| formula | space group | case | method | remark | result |
|---|---|---|---|---|---|
| Y8As4PSe3 | R-3m | - | r2SCAN+SOC | - | N(E) within ~0.4 eV of E_F 0.285 states/eV per atom |
| GaPd6Cr | P4/mmm | Pt atom occupying a Pd lattice site (next to 4 Cr and 8 Pd), 1/24 substitution | hybrid DFT (HSE06) | doubtful: the cell isn't fully relaxed | N(E) within ~0.4 eV of E_F 0.573 states/eV per atom; spin polarization near E_F 30.88 %; total spin moment m_s of the cell 11.1 μ_B; largest local spin magnetic moment μ_spin 3.604 μ_B |
| AlPt4Mg2Si3 | P-4m2 | - | LAK | - | N(E) within ~0.4 eV of E_F 0.379 states/eV per atom |
| V6WSi | Pm-3 | Ti substituting for V, 1 in 24 | DFT (r2SCAN) | - | N(E) within ~0.4 eV of E_F 0.907 states/eV per atom |
| Mg3Si2 | P4/mbm | neutral Mg interstitial, 40-atom supercell | HSEsol | - | N(E) within ~0.4 eV of E_F 0.265 states/eV per atom |
| WZnSe4 | Pnc2 | - | revTPSS | - | N(E) within ~0.4 eV of E_F 0.419 states/eV per atom |
| GaRu4Sc5 | P4/mmm | - | DFT (PBEsol) | - | N(E) within ~0.4 eV of E_F 0.715 states/eV per atom |
| ZnMg3Ca2 | R-3m | - | DFT (LDA) | - | N(E) within ~0.4 eV of E_F 0.658 states/eV per atom |